First-principles data

Mn2NiCuSb2 (P-4m2) by GGA-PBE => volume per atom 18.1 Å3/atom
orthorhombic ScAuGa (Pnma) by r²SCAN => density 9.43 g/cm3, decomposition energy (negative if stable) -44 meV atom⁻¹, crystal binding energy relative to isolated atoms 4.23 eV/atom, total density of states (TDOS) at EF 0.38 per eV per atom
hexagonal Cs3As (caesium arsenide) (P63/mmc) by r2SCAN+rVV10 => calculated lowest direct bandgap 0.35 eV
orthorhombic AgFeSe2 (Pmc21) by r²SCAN => volume per atom 24.0 Å3/atom